Simulation summary

Cs2SrF4 (I4/mmm), -0.5% biaxial strain in the (001) plane by GGA-PBEsol -> volume per atom 23 Å³/atom
Rh$_{2}$In$_{3}$ (P$\bar{3}$m1), P = 4 GPa by HSE06 -> volume per atom 19 Å³/atom
Sr$_{2}$K$_{3}$TlO$_{4}$ (Cm) by rVV10 -> volume per atom 22 Å³/atom
Be$_{2}$SnSiAs$_{4}$ (I$\bar{4}$) by HISS -> volume per atom 20 Å³/atom
cesium hydrosulfide (CsHS) (P2$_{1}$/m) by HSE06 -> volume per atom 32 Å³/atom
Nb$_{4}$Rh$_{4}$Sn$_{3}$Sb (P$\bar{4}$3m), +1% equibiaxial strain in (111) by r2SCAN+SOC -> volume per atom 20 Å³/atom
Sc$_{2}$AlN$_{3}$ (P$\bar{3}$m1), -1.5% equibiaxial strain in (0001) by MACE-MPA-0 (machine-learned potential) -> volume per atom 10 Å³/atom
Ba$_{2}$PtO$_{4}$ (Pbam) by GGA-PBEsol -> volume per atom 16 Å³/atom